Computed values

FePd8 (I4/mmm), neutral O interstitial, 27-atom cell, Fe-rich by PBEsol => defect formation energy 1.0 eV
Al₃Ga₃P₅As (P2), v_P⁰ defect (site 2 of 3), relative to the pure elements, supercell of 24 atoms by r2SCAN => defect formation energy 4.1 eV
TiV5Sn2 (P-4m2), neutral Ti vacancy, 32-atom cell, from the pure elements by HSE06 (remark: doubtful: it includes the strain energy of another functional's geometry) => defect formation energy 2.3 eV
Al2GaTe3 (C2/m) by LDA => E_f -0.3 eV/atom
ZnIr₂Hf (Fm3̄m), Ga_Zn defect, 1 out of 8 by r2SCAN (remark: doubtful) => energy of substitution 0.0 eV
Rh₇ScCa₂P₃ (I4̄m2), v_Ca⁰ defect, relative to the pure elements, supercell of 26 atoms by r2SCAN => defect formation energy 4.0 eV
NaCl-type radium oxide, (110) surface, 10.0 Å thin film by r2SCAN => ionization potential 2.4 eV
Ga₅U₃ (Cmmm), Ge_Ga defect (site 2 of 3), x_Ge = 5% by PBEsol+SOC => density of electronic states g(E) within roughly 0.4 eV on either side of the Fermi level 1.550 states/eV per atom
SbS₂ (C2/m), sheet, 4-layer-thick film by TM => electron affinity (EA) 3.6 eV
galena (lead sulfide), Ta_Pb defect, 1 out of 16 by sX-LDA (remark: doubtful: the moment doesn't fit the electron count, so bands are partly filled on this k-mesh) => theoretical width of the largest electronic gap close to EF 0.861 eV, theoretical E_gap (HOMO-LUMO) 0.000 eV, total spin moment per cell 2 μ_B, max. atomic spin moment ms 1.238 μ_B; vs experiment: undoped PbS (Fm-3m): band gap 0.41 eV (bulk)
Hf4MnRh3 (P4/mmm), (110) surface, 6.8 Å film by HSE06 => net magnetization 0.3 Bohr magnetons per atom
CoSeBr (Pmmn), sheet, 2-layer-thick film by rVV10 => work function 5.9 eV